Calculated properties

At the r2SCAN+rVV10 level, m-phase HfO2 (P21/c) containing strontium at 3.12% and tungsten at 3.12% of all cations (unstressed, disorder represented by a single Hf30SrWO64 quasirandom cell) shows a mean Bader charge on Sr atoms of 1.58 e, a mean Bader charge on Hf atoms of 2.72 e, a mean Bader charge on W atoms of 3.13 e and a mean Bader charge on O atoms of -1.35 e.